First-principles data

- HfMoN2 [P3m1], W substituting for Hf, 1 in 9: DFT (r2SCAN) DOS within ~0.4 eV of EF 0.482 states/eV per atom
- Bi2Te3-type In2Te3 [R-3m], (11-20) surface, 6.4 Å film: DFT-PBEsol electron work function 4.8 eV